Computed values

Within LAK on r2SCAN geometries, a Zn atom (neighbours O at 1.93, 1.94 and 2.07 Å; H at 1.76 Å; nearest metal In at 2.84 Å; 1.76 Å from the defect) at interstitial H (charge -1; as H on metal; nearest metals Zn at 1.8 Å, In at 1.9 Å, Zn at 2.5 Å, Ga at 2.8 Å and In at 3.1 Å) in amorphous InGaZnO4 of low density (5.53 g/cm³) (remark: such values missed their lab check; a learned potential made the glass; usually not the lowest form at this charge) is found to have a quadrupole coupling C_Q of ⁶⁷Zn of -31.0 MHz and a field-gradient asymmetry η of 0.50.